crystal	space group	functional	N(E) within ~0.2 eV of EF [states/eV per atom]	mean Fermi velocity ⟨vF⟩ [10⁵ m/s]
NaTl-type LiZn	Fd-3m	GGA-PBEsol	0.305	10.14